crystal, symmetry, system, functional, result
Sr3Sb2O8, R-3m, -, GW (G0W0 from PBE), calculated smallest direct gap 4.848 eV
AgBC4N4, P-43m, -, r2SCAN+D4, calculated smallest direct gap 4.619 eV
HfZrO2Se2, Pmm2, at 8 GPa, HSE06@PBE, calculated smallest direct gap 1.817 eV
LuSbO4, P2/c, -, HSE06, calculated smallest direct gap 4.162 eV
In2F3, C2/m, -, r2SCAN, calculated smallest direct gap 2.200 eV
Ba2Si3O8, P21, -0.75% biaxial strain parallel to (001), HSEsol+SOC, calculated smallest direct gap 6.203 eV
MgCd2ZnTe4, P3m1, -, r2SCAN, calculated smallest direct gap 1.491 eV
BaSrAg2Te2F2, P4mm, -, GW (G0W0 from PBEsol), calculated smallest direct gap 2.299 eV
Hf4ZrS10, C2/m, +4.5% shear strain between [010] and [001], B3PW91, calculated smallest direct gap 2.167 eV
SnCd3STe3, P3m1, -, PBE0, calculated smallest direct gap 2.454 eV
CaPdO3, P63/mmc, at a pressure of 12 GPa, PBEsol, calculated smallest direct gap 1.483 eV
In7GaN5As3, P3m1, -, M06-2X, calculated smallest direct gap 1.015 eV
Sc3Ga2Al2N7, R3m, using the Sc3In2Al2N7 cell parameters, r2SCANh+SOC, calculated smallest direct gap 2.404 eV
MgIn2Se2Te2, C2, -1.2% biaxial strain parallel to (001), HSE06, "calculated smallest direct gap 1.855 eV; hole mass (harmonic mean over directions) 0.308 m_e; energy relative to the unstrained cell 1.827 meV/atom; mean in-plane stress, positive in tension -0.756 GPa"
CdSbSe2Cl, C2/m, -, PBEsol, calculated smallest direct gap 1.075 eV
C5H8Te3, C2/c, at a pressure of 6 GPa, evGW0@r2SCAN, calculated smallest direct gap 0.984 eV